First-principles data

* c-Si, platinum interstitial, defect charge q = 0, n_def = 1 × 10^20 cm^-3, T = 300 K, RTA solution: r²SCAN + T-matrix and Boltzmann transport (remark: this method missed its lab check; rough, as an atom is too loosely held to be harmonic) vibrational frequency below which modes carry 50% of the phonon heat flux 3.2 THz, MFP below which phonons contribute 50% of the lattice thermal conductivity 73 nm